First-principles data

Calculations on CsTiTe2 [#15] with GGA-PBEsol yield a G_H of 6.13 GPa, a polycrystalline Young's modulus (Hill) of 15.89 GPa, a highest spin magnetic moment among all atomic sites of 0.878 μB, a VRH Poisson's ratio of 0.295, an isotropic aggregate V_P of 2.152 km s⁻¹ and a S-wave velocity of the polycrystalline material of 1.160 km s⁻¹.